Calculated properties

1. lithium barium phosphate (LiBaPO$_4$) (space group P6$_3$): r2SCAN volume 14.1 Å³/atom
2. BaMo$_2$O$_9$Se (space group P2$_1$): r2SCAN net magnetic moment 0.00 μB/atom
3. CoMgGe$_2$O$_6$ (space group C2/c): r²SCAN+U volume 11.0 Å³/atom
4. Rb2GeS3 (space group C2/m): r2SCAN net magnetic moment 0.00 μB/atom
5. AlK$_3$O$_3$ (space group C2/m): HSE06 calculated band gap 4.60 eV
6. ZnTcHf$_2$ (1 1 0) surface (space group Fm$\bar{3}$m): r2SCAN surface energy 2.04 J/m2
7. Ir$_8$Ni$_3$ (space group C2/m): r²SCAN+DMFT at 600 K with a fixed double counting, paramagnetic paramagnet's gap by DMFT 0.0 eV, mass enhancement by DMFT 1.20, electronic heat capacity coefficient γ by DMFT, per formula unit 33.6 mJ/(mol K²), largest instantaneous local moment along one axis by DMFT 1.04 μB, paramagnet's largest lasting local moment along one axis by DMFT 0.18 μB
8. C15 Fe$_2$Y (space group Fd$\bar{3}$m): r2SCAN density 6.68 g/cm³, energy above competing phases 56 meV/atom, cohesive energy 4.44 eV/atom, states at Fermi level 1.14 per eV per atom
9. SnTl$_2$F$_6$ (space group P$\bar{3}$m1): r²SCAN+rVV10 shear modulus 14 GPa, Young's modulus 38 GPa
10. Ta5GeB2 (space group I4/mcm): r2SCAN shear modulus 168 GPa, Young's modulus 412 GPa
11. clinopyroxene magnesium metagermanate (1 1 0) surface: r2SCAN ionization energy 7.25 eV
12. AlNi$_2$Gd$_2$ (space group Immm): r2SCAN volume 18.9 Å³/atom
13. lanthanum gallate (LaGaO$_3$) (space group Pm$\bar{3}$m): HSE06 calculated least direct gap 5.00 eV, density 7.34 g/cm³, energy above competing phases 65 meV/atom; vs experiment: LaGaO3 (orthorhombic perovskite, Pnma): band gap = 4.4 eV; LaGaO3 (perovskite, Pnma): density = 7.208 g/cm³ (from unit-cell volume)
14. zinc-blende aluminum arsenide (space group F$\bar{4}$3m): r²SCAN+rVV10 formation energy -0.61 eV/atom; vs experiment: formation enthalpy = -116.3 kJ/mol (zincblende, 300 K)
15. AlNi$_2$Ca (space group Pmma): r²SCAN+rVV10 volume 16.5 Å³/atom
16. copper molybdate-III: r²SCAN+U net magnetic moment 0.00 μB/atom